Computed values

We ran r2SCAN on Re diffusion along the Σ9 (221)[1-10] symmetric tilt grain boundary in fcc Ir (remark: this method missed its lab check) and found that its energy barrier for migration along [1$\bar{1}$0] of the pair formed by Re on an Ir site and an Ir vacancy is 2.15 eV, its energy barrier for migration along [11$\bar{4}$] of the pair formed by Re on an Ir site and an Ir vacancy is 2.15 eV, its E$_{m}$^[1$\bar{1}$0] (Re interstitial/interstitialcy) is 1.78 eV and its E$_{m}$^[11$\bar{4}$] (Re interstitial/interstitialcy) is 2.09 eV.